DFT results

Task: estimate the ωB97X-D3(BJ) result for the gas-phase silylation Mo(CH2CHCH2)Cp(CO)2 + SiHCl3 → Mo(SiCl3)Cp(CO)2 + CH3CHCH2 (remark: an atom bridges the metal and another atom in the product).
Answer: Mo-Si bond length in the first product (bond formed by the reaction) 2.36 Å, Mayer bond order of the first product's new molybdenum–silicon bond 0.98 and q_Mo (Hirshfeld, product 1) 0.26 e